DFT results

InGaZnO4 (R3m) containing 1.4×10²¹ cm⁻³ of Nb_Zn defects (11.1% of Zn sites), crystal with Ga and Zn in separate layers, periodic array of neutral dopants, at the undoped r2SCAN lattice, no spin-orbit coupling by TASK on r2SCAN geometries (remark: not checked against measurements) → mean energy of the lowest majority-spin Nb d level in the conduction band (above the valence band edge) 3.71 eV, bottom of the lowest majority-spin Nb d level in the conduction band (above the valence band edge) 3.60 eV, top of the lowest majority-spin Nb d level in the conduction band (above the valence band edge) 3.77 eV, electron filling of the lowest-lying majority-spin niobium d level within the conduction band 100 %, share on Nb of the lowest majority-spin Nb d level in the conduction band 73 %
InGaZnO4 (R3m) containing 3.1×10²¹ cm⁻³ of Nb_Ga defects (25% of Ga sites), crystal with Ga and Zn in separate layers, periodic array of neutral dopants, at the undoped r2SCAN lattice, site symmetry m, no spin-orbit coupling by LAK on r2SCAN geometries (remark: not checked against measurements; another form is close in energy, and other methods may prefer it; dopant states pin the Fermi level, so the carrier count is an estimate) → mean energy of the lowest majority-spin Nb d level in the conduction band (above the valence band edge) 2.78 eV, bottom of the lowest majority-spin Nb d level in the conduction band (above the valence band edge) 2.72 eV, top of the lowest majority-spin Nb d level in the conduction band (above the valence band edge) 2.86 eV, electron filling of the lowest-lying majority-spin niobium d level within the conduction band 100 %, share on Nb of the lowest majority-spin Nb d level in the conduction band 76 %
ZnO (P63mc) with Nb on 6.25% of the Zn sites (2.6×10²¹ cm⁻³), periodic array of neutral dopants, at the undoped r2SCAN lattice, no spin-orbit coupling by LAK on r2SCAN geometries (remark: not checked against measurements) → mean energy of the lowest majority-spin Nb d level in the conduction band (above the valence band edge) 2.41 eV, bottom of the lowest majority-spin Nb d level in the conduction band (above the valence band edge) 2.33 eV, top of the lowest majority-spin Nb d level in the conduction band (above the valence band edge) 2.51 eV, electron filling of the lowest-lying majority-spin niobium d level within the conduction band 100 %, share on Nb of the lowest majority-spin Nb d level in the conduction band 79 %
β-Ga2O3 (C2/m) with substitutional Nb_Ga at a concentration of 3.2×10²¹ cm⁻³ (8.33% of Ga sites), periodic array of neutral dopants, site beside 6 O, at the undoped r2SCAN lattice, site symmetry m, no spin-orbit coupling by r2SCAN meta-GGA (remark: not checked against measurements; dopant states pin the Fermi level, so the carrier count is an estimate) → mean energy of the lowest majority-spin Nb d level in the conduction band (above the valence band edge) 3.40 eV, bottom of the lowest majority-spin Nb d level in the conduction band (above the valence band edge) 3.21 eV, top of the lowest majority-spin Nb d level in the conduction band (above the valence band edge) 3.52 eV, electron filling of the lowest-lying majority-spin niobium d level within the conduction band 100 %, share on Nb of the lowest majority-spin Nb d level in the conduction band 81 %
β-Ga2O3 (C2/m) with Nb on 4.17% of the Ga sites (1.6×10²¹ cm⁻³), periodic array of neutral dopants, site beside 6 O, at the undoped r2SCAN lattice, site symmetry m, no spin-orbit coupling by r2SCAN meta-GGA (remark: not checked against measurements; dopant states pin the Fermi level, so the carrier count is an estimate) → mean energy of the lowest majority-spin Nb d level in the conduction band (above the valence band edge) 3.23 eV, bottom of the lowest majority-spin Nb d level in the conduction band (above the valence band edge) 3.17 eV, top of the lowest majority-spin Nb d level in the conduction band (above the valence band edge) 3.27 eV, electron filling of the lowest-lying majority-spin niobium d level within the conduction band 100 %, share on Nb of the lowest majority-spin Nb d level in the conduction band 80 %
β-Ga2O3:Nb (C2/m, [Nb] = 9.5×10²⁰ cm⁻³, on 2.5% of Ga sites), periodic array of neutral dopants, site beside 6 O, at the undoped r2SCAN lattice, site symmetry m, no spin-orbit coupling by LAK on r2SCAN geometries (remark: not checked against measurements; dopant states pin the Fermi level, so the carrier count is an estimate) → mean energy of the lowest majority-spin Nb d level in the conduction band (above the valence band edge) 4.01 eV, bottom of the lowest majority-spin Nb d level in the conduction band (above the valence band edge) 4.00 eV, top of the lowest majority-spin Nb d level in the conduction band (above the valence band edge) 4.02 eV, electron filling of the lowest-lying majority-spin niobium d level within the conduction band 36 %, share on Nb of the lowest majority-spin Nb d level in the conduction band 75 %
InGaZnO4 (R3m) containing 1.4×10²¹ cm⁻³ of Nb_In defects (11.1% of In sites), crystal with Ga and Zn in separate layers, periodic array of neutral dopants, at the undoped r2SCAN lattice, site symmetry m, no spin-orbit coupling by r2SCAN meta-GGA (remark: not checked against measurements; another form is close in energy, and other methods may prefer it) → mean energy of the lowest majority-spin Nb d level in the conduction band (above the valence band edge) 2.38 eV, bottom of the lowest majority-spin Nb d level in the conduction band (above the valence band edge) 2.25 eV, top of the lowest majority-spin Nb d level in the conduction band (above the valence band edge) 2.42 eV, electron filling of the lowest-lying majority-spin niobium d level within the conduction band 100 %, share on Nb of the lowest majority-spin Nb d level in the conduction band 72 %
tetragonal SnO2 (P42/mnm) doped with 8.6×10²⁰ cm⁻³ Nb (3.12% of the Sn sites), periodic array of neutral dopants, at the undoped r2SCAN lattice, no spin-orbit coupling by LAK on r2SCAN geometries (remark: not checked against measurements; dopant states pin the Fermi level, so the carrier count is an estimate) → mean energy of the lowest majority-spin Nb d level in the conduction band (above the valence band edge) 2.81 eV, bottom of the lowest majority-spin Nb d level in the conduction band (above the valence band edge) 2.78 eV, top of the lowest majority-spin Nb d level in the conduction band (above the valence band edge) 2.82 eV, electron filling of the lowest-lying majority-spin niobium d level within the conduction band 85 %, share on Nb of the lowest majority-spin Nb d level in the conduction band 73 %